First-principles data

r²SCAN run on CrFe2Co2B5 (P21/m) (remark: the magnetic order is undecided) finished: largest site-resolved magnetic moment = 2.17 μB